Calculated properties

gaseous RhCp(PH3), name: (cyclopentadienyl)(phosphine)rhodium / binary-encounter-Bethe (BEB) theory on Hartree-Fock orbitals with an ωB97M-V threshold (remark: not checked against measurements; Hartree-Fock's electronic state may differ from DFT's; a ground state's spin is unsure) / peak total electron-impact ionization cross section 21.5 Å² / electron energy at the peak of the ionization cross section 72 eV
gaseous GePhCl3, name: trichloro(phenyl)germane / binary-encounter-Bethe (BEB) theory on Hartree-Fock orbitals with an ωB97M-V threshold (remark: not checked against measurements) / peak total electron-impact ionization cross section 23.3 Å² / electron energy at the peak of the ionization cross section 73 eV
gaseous B(OEt)3, name: triethoxyborane (TEB) / binary-encounter-Bethe (BEB) theory on Hartree-Fock orbitals with an ωB97M-V threshold (remark: not checked against measurements) / peak total electron-impact ionization cross section 21.7 Å² / electron energy at the peak of the ionization cross section 84 eV
gaseous GeCl2(CO), name: carbonyldichlorogermanium / binary-encounter-Bethe (BEB) theory on Hartree-Fock orbitals with an ωB97M-V threshold (remark: not checked against measurements) / peak total electron-impact ionization cross section 12.0 Å² / electron energy at the peak of the ionization cross section 71 eV